Simulation summary

Crystal  Space group  Functional  Remark  ΔH_f (incl. SOC) [eV per atom]
Sr₂TbPaO₆  #14  DFT (r2SCAN)  4f levels left out  -3.653
Cs₃Tm₃NpS₈  #166  r²SCAN+rVV10  4f levels left out  -2.115
Bi₃Te  #59  r²SCAN+rVV10  -  -0.021
Cs₂Pr₂NpSe₆  #12  r²SCAN+rVV10  4f levels left out  -1.903
K₃Ho₃NpS₈  #166  r²SCAN+rVV10  4f levels left out  -2.120
K₂HoNpO₆  #225  DFT (r2SCAN)  4f levels left out  -2.929
LiUNpSe₄  #74  r²SCAN+rVV10  -  -1.577
Tl₃Ho₃US₈  #166  r²SCAN+rVV10  4f levels left out  -1.692